[DFT-HSE06] V_O + 2H defect close to the HfSiO4/Si(001) interface, 0.4 Å into the amorphous HfSiO4 from interface 1, the upper (001) face of Si against HfSiO4 (remark: one site in one model; this method missed its lab check): isotropic HFCC (29Si) of the atom with the largest spin population, charge state +1 = -41.2 MHz
[DFT-HSE06] Si dangling bond with one O and two C back-bonds close to the interface between a SiO2 overlayer and 3C-SiC(001), 0.8 Å into the 3C-SiC from interface 1 (remark: one site in one model; this method missed its lab check): isotropic HFCC (29Si) of the atom with the largest spin population, charge state 0 = -688.4 MHz
[DFT-HSE06] an O vacancy near the interface of amorphous La2O3 on amorphous SiO2, 1.6 Å into the amorphous SiO2 from interface 1, at a site bonded to 2 Si (remark: one site in one model; this method missed its lab check): isotropic HFCC (29Si) of the atom with the largest spin population, charge state +1 = -952.6 MHz
[DFT-HSE06] O vacancy with added F near the interface of SiO2 on relaxed Si0.5Ge0.5(001), 0.0 Å into the amorphous SiO2 from interface 1 (remark: one site in one model; its depth differs with its charge; this method missed its lab check): isotropic HFCC (29Si) of the atom with the largest spin population, charge state 0 = -375.9 MHz